{"compound": "trigonal vanadium manganese indium carbide VMn3In2C2", "space_group": "P3m1", "method": "optPBE-vdW", "atomic volume [Å^3/atom]": 13}
{"compound": "AlGa3Se6", "space_group": "Cm", "method": "r2SCAN meta-GGA", "average distance from Ga to its 4 nearest neighbors [angstrom]": 2.431, "average distance from Al to its 4 nearest neighbors [angstrom]": 2.412}
{"compound": "Na2BaSnBr6", "space_group": "R3", "method": "r2SCAN meta-GGA", "remark": "without LO-TO splitting", "highest phonon wavenumber at q = 0 (without LO–TO splitting) [1/cm]": 160}
{"compound": "monoclinic ordered Cs0.5Rb0.5AlS2", "space_group": "C2", "method": "r2SCAN meta-GGA", "low-frequency dielectric constant": 8}